r2SCAN with HSE06 band edges run on wurtzite GaN (space group P63mc, no. 186), interstitial tantalum (remark: a lower state may be missing; spin-orbit coupling matters here, and is left out; less sure for a partly filled d or f shell; an unsure finite-size correction; a charge may not be stable; the host's gap may be too narrow; the guest may have taken a host atom's site) finished: transition level ε(5+/4+) measured from the VBM = 0.62 eV, transition level ε(5+/4+) measured down from the CBM = 2.59 eV, transition level ε(4+/3+) measured from the VBM = 0.78 eV, transition level ε(4+/3+) measured down from the CBM = 2.43 eV
B2GP-PLYP-D3(BJ)//ωB97X-D3(BJ) run on gas-phase dissociative electron attachment e⁻ + GaMe2(OtBu) → GaMe2 + OtBu⁻ (remark: not checked against measurements) finished: 0 K thermochemical limit for the reaction = 2.41 eV
r2SCAN+rVV10 run on amorphous SiO2 with 4.1 OH per nm², carrying the product of O-H* + RuCp2 → O-Ru(C5H5)* + CpH, reaction Ru(C5H5)* + H2 → RuH(C5H5)* + H* (with that H on an atom that held the fragment), 1.45 nm² cell (remark: one patch of a glass that a learned potential made; the precursor's own reaction is doubtful; the slab has a lower form) finished: H–O separation at the saddle point for the bond that forms = 1.16 Å, Ru–H separation at the saddle point for the bond that forms = 1.73 Å, H-H separation in the transition state, bond broken in the reaction = 1.12 Å, lower limit on the imaginary-mode wavenumber at the TS = 480 1/cm
ωB97M-V//ωB97X-D3(BJ) run on reaction TaCl4(OH)⁺(g) → TaCl4⁺(g) + OH(g) (remark: not checked against measurements) finished: dissociation energy D_0 = 1.51 eV
RPBE//rev-vdW-DF2 run on reaction dmpd* → CH3C(CH)CHC(CH2)CH3* + H* on Ru(0001), dmpd: 2,4-dimethylpentadienyl finished: activation energy from the adsorbed reactant = 0.35 eV
rev-vdW-DF2 run on bare rutile SnO2(110), ordered monolayer of the thiol C18H38S (R-SH → RS* + H*, R = octadecyl, H* on a surface anion), molecules packed at 2.33 per nm², 1 to a cell (remark: not checked against measurements; sensitive to the slab's thickness) finished: average reaction energy per adsorbate (uncoated surface and gas as reference, negative = favourable) = -3.39 eV, area-normalized reaction energy with respect to the uncoated substrate and the vapor (negative values favorable) = -7.9 eV/nm²
GGA-PBEsol run on monoclinic P21/c Hf0.5Zr0.5O2 with 12.5% cation-site Gd doping and 3.12% of O sites vacant for charge compensation, σ = 0, single SQS configuration, Hf14Zr14Gd4O62 finished: orientationally averaged static dielectric constant, clamped cell = 19.3, smallest principal static relative permittivity, strain-clamped = 16.6, intermediate principal static dielectric constant (strain-clamped) = 19.8, maximum principal value of the clamped static dielectric tensor (constant strain) = 21.6
r²SCAN run on Os (space group P63/mmc, no. 194), γ-line for a rigid shift of 1/3[-12-10] on the (10-10) plane (remark: not checked against measurements; the true top may lie between two points) finished: unstable stacking fault energy γ_usf with in-plane relaxation also allowed = 1512 mJ/m², fractional slip displacement at the energy maximum, with lateral as well as normal relaxation = 0.33
LAK on r2SCAN geometries run on amorphous In-Zn-O with In:Zn = 1:2, Zn atom (bonded to 4 O; 3.14 Å from the defect) at interstitial H (charge -1; as a hydroxyl; nearest metals Zn at 2.5 Å, Zn at 2.5 Å, Zn at 2.7 Å, In at 2.9 Å and Zn at 3.1 Å) (remark: such values missed their lab check; a learned potential made the glass; it may ionize in a larger cell; metals trap two of the electrons, and in HSE06 such forms are almost never as stable as charge +1; includes a lasting rearrangement of the glass) finished: ⁶⁷Zn quadrupolar coupling constant C_Q = 39.5 MHz
r2SCAN+rVV10 run on one ruthenium atom on an unsupported, defect-free monolayer of 1H-WSe2 (remark: this method missed its lab check) finished: maximum binding energy over all sites, relative to the free atom (positive = bound) = 2.18 eV, transition-state energy for penetration relative to the free atom = -0.58 eV, energy of the Ru atom at its global minimum site, bulk Ru as reference = 4.50 eV, E_TS for penetration vs. bulk Ru = 6.09 eV
GGA-PBEsol run on wurtzite Al0.67Sc0.33N with Y on 8.33% of the cation sites, (0001) film at -1% biaxial strain, one quasi-random Al28Sc16Y4N48 cell, single domain (remark: not checked against measurements) finished: 33 component of the piezoelectric stress tensor e = 2.44 C/m2, 31 component of the piezoelectric stress tensor e = -0.74 C/m2, 15 component of the piezoelectric stress tensor e = -0.35 C/m2, substrate-clamped piezoelectric coefficient (e31,f) = -2.40 C/m2
rev-vdW-DF2//r2SCAN+rVV10 run on rearranged form of bare β-Ga2O3(010), after replacing 2.9 O per nm² by S, 1.37 nm^2 surface supercell finished: ΔV_vac relative to the unmodified surface, referenced to the bulk-like potential in the slab interior = 0.08 eV
r²SCAN run on tungsten atom replacing aluminum at the Σ3 [1-10](112) symmetric tilt grain boundary in NiAl of CsCl type, area per solute atom of 0.80 nm² (remark: not checked against measurements) finished: effect of solute on work of separation, per solute atom, Rice-Wang (positive = cohesion-enhancing, negative = embrittling), ground-state solute site on either fracture surface = -0.31 eV, areal change in separation energy caused by the solute, for the most favorable site on either fracture surface = -0.06 J/m2, free-surface segregation energy ΔE_seg^FS in NiAl, relative to the solute on a substitutional bulk site, for the most stable site on either fracture surface (negative = segregation favored) = -0.46 eV
RPBE run on lone Cl ad-atom on Cu(111) (remark: the same calculation in r2SCAN+rVV10 missed its lab check on barriers) finished: minimum activation energy for surface diffusion by hopping = 0.053 eV
HSE run on interstitial H near the interface of orthorhombic Hf0.5Zr0.5O2(100) on amorphous SiO2, 1.4 Å into the amorphous SiO2 from interface 2, bonded to 1 O at charge +1, bonded to 1 Hf + 1 Zr at charge -1 (remark: one site in one model; its depth differs with its charge; this method missed its lab check) finished: ε(+1/-1) − E_VBM (orthorhombic Hf0.5Zr0.5O2) = 4.66 eV, transition level below conduction band of orthorhombic Hf0.5Zr0.5O2 (+1/-1) = 0.90 eV, E_t − E_v (+1/-1), a-SiO2 = 5.15 eV, conduction band minimum of amorphous SiO2 minus the (+1/-1) charge transition level = 2.32 eV
r²SCAN run on ZrO2:Ba (Pca2₁, 3.12% cation-site substitution, 1.56% of O sites vacant for charge balance), biaxially strained (0%) (111) film, one Zr31BaO63 special quasi-random supercell, monodomain state, direction 1 the long axis and direction 3 the polar axis, with P measured from fluorite (remark: not checked against measurements) finished: elastic stiffness constant C44 = 83 GPa, elastic stiffness constant C55 = 77 GPa, elastic stiffness constant C66 = 108 GPa
r²SCAN run on Si (Fd-3m) with Sb on 1.85% of the Si sites (9.2×10²⁰ cm⁻³), periodic array of neutral dopants, at the undoped r2SCAN lattice, no spin-orbit coupling (remark: not checked against measurements) finished: VBM shift upon doping, with host-core alignment = -0.047 eV, spectral weight P_Km(k) of the valence band edge state = 99 %, antimony character of the valence band edge = 3.9 %, doping-induced conduction band edge shift (aligned at the host cores) = -0.066 eV, band-unfolding weight of the CBM state = 99 %, percentage contribution of antimony to the conduction band minimum (CBM) = 4.8 %
r2SCAN on r2SCAN+rVV10 geometries run on bare CoSi2(111), ending in a Si-Co-Si trilayer, C atom (bonded to 3 H and C) of intact adsorbed EtOH, coverage 0.91 per nm² finished: net Bader charge of the carbon atom in the ground state = 0.03 e
r2SCAN (VASP) run on Ge (space group Fd-3m, no. 227), Si_Ge at the ESF on the (111) plane, q = 0 finished: ΔV_rel at a site remote from the fault plane = -3.3 Å^3
detailed balance with unit sticking on r2SCAN+rVV10//rev-vdW-DF2 run on CH3OH/Mo(110) (remark: the same calculation in rev-vdW-DF2 missed its lab check on binding energies) finished: log10 of the thermal desorption rate constant k_des in s⁻¹ at 200 °C = 6.4, log10 of the thermal desorption rate constant k_des in s⁻¹ at 300 °C = 8.0, log10 of the thermal desorption rate constant k_des in s⁻¹ at 400 °C = 9.1
rev-vdW-DF2 run on reaction Al(CH3CH(CH2)CH3)2(EtCp)* → Al(CH3CH(CH2)CH3)(EtCp)* + CH3CH(CH2)CH3* on Al-terminated RuAl(100) finished: Al–C distance in the transition state, breaking bond = 2.55 Å, modulus of the imaginary harmonic frequency of the transition structure on a rigid slab = 47 1/cm, net adsorbate charge at the transition state from Bader analysis = -1.84 e, zero-point vibrational energy correction to the forward reaction barrier = 0.01 eV
RPBE//rev-vdW-DF2 run on breakdown of RhH(CO)4 already adsorbed on rhodium (111) into RhH(CO)3* and CO* (remark: this method puts whole depositions too far uphill; a bond is so stretched that an adsorbate may be little more than its pieces) finished: energy change of the surface reaction, each species adsorbed on its own = -1.08 eV
ωB97M-V//ωB97X-D3(BJ) run on gaseous NbI2, name: niobium diiodide finished: ΔE for cation relaxation from the neutral equilibrium structure = -0.28 eV, anion energy change on optimisation from the neutral molecule's geometry = -0.25 eV
HSE06 on r2SCAN geometries run on amorphous In-Ga-O with In:Ga = 2:1, Ga atom (bonded to 4 O; to 5 O without the defect; 2.23 Å from the defect) at an O vacancy (charge +2; the missing O was bonded to 2 In and 2 Ga; nearest metals Ga at 2.2 Å, In at 2.6 Å, In at 2.7 Å, Ga at 2.7 Å and Ga at 3.4 Å) (remark: such values missed their lab check; a learned potential made the glass) finished: ⁷¹Ga C_Q = 18.2 MHz
ωB97M-V//ωB97X-D3(BJ) run on gaseous AlMe(NHtBu)⁻, anion of: (tert-butylamido)(methyl)aluminium finished: spin multiplicity of the lowest electronic state = 1
GGA-PBEsol run on RP-phase Ca2ZrO4, (001) film at -2% biaxial strain, space group Pbca, the ideal Ruddlesden-Popper cell's axes a ≤ b, single domain at 0 K and fixed strain (remark: not checked against measurements) finished: orientationally averaged static dielectric constant = 21.6, static dielectric constant perpendicular to the film = 16.7, static κ along the a axis = 24.1, static relative permittivity along the b axis = 24.1, ε_c(0) = 16.7
r²SCAN run on Li2MgIn (space group Fm-3m, no. 225) (remark: not checked against measurements) finished: electron-phonon coupling constant λ = 0.382, transport lambda from the Eliashberg transport spectral function, 2∫α²_trF(ω)/ω dω = 0.363, Allen-Dynes logarithmic average phonon frequency = 14.8 meV
PBEsol on r2SCAN+rVV10 geometries run on slab model of the tetragonal HfO2 (110) surface (P42/nmc, free-standing, 3 cation layers), Miller indices referred to a 3.6 × 3.6 × 5.2 Å cell, clean surface (remark: not checked against measurements; the film left that phase as it relaxed, and what it became depends on the search) finished: slab energy in excess of the bulk crystal divided by the total area of both surfaces = 1.355 J/m2, E_rel (reference: bulk monoclinic P21/c) = 867.9 meV per cation, absolute vacuum-level difference between the two surfaces = 0.01 eV
r²SCAN run on LiTaO3 (space group R3c, no. 161), LiNbO3-type phase, compressed in the [0001] direction under uniaxial stress conditions finished: elastic strain energy per atom under a compressive strain of 12% = 118.0 meV/atom
r2SCAN+rVV10 run on single Cu adatom on W(110) with Co in a quarter of its top layer (remark: not checked against measurements; the added element's arrangement is assumed) finished: minimum activation energy for surface diffusion by hopping = 0.473 eV
harmonic transition-state theory on r2SCAN+rVV10//rev-vdW-DF2 run on SiI2N(C(CH3)(NCH3))(CH3)* → Me-amd* + SiI2* on Ni-terminated δ-Ni2Si(100) (b < a < c), Me-amd: N,N'-dimethylacetamidinate (remark: the same calculation in rev-vdW-DF2 missed its lab check on barriers; the barrier may be too low, as DFT didn't follow the whole path) finished: decadic logarithm of the forward rate coefficient in s⁻¹ at 200 °C = 10.5, decadic logarithm of the forward rate coefficient in s⁻¹ at 300 °C = 11.0, decadic logarithm of the forward rate coefficient in s⁻¹ at 400 °C = 11.3
r2SCAN on r2SCAN+rVV10 geometries run on H-capped Si(111) with H bonded 1:1 to the top-layer Si atoms, C atom (in C5H9O2; bonded to 3 H and C; one of 2 alike) of reacted acetylacetone (enol) (turned into C5H9O2 (with H from the slab, on Si)), coverage = 0.87/nm2 (remark: other products may be lower) finished: net Bader charge of the carbon atom in the ground state = 0.09 e, Q_Bader of C (final state, incl. core-hole charge) = -1.08 e, adsorbate's uptake of Bader electrons in response to core ionisation (overstates the charge transfer) = 0.11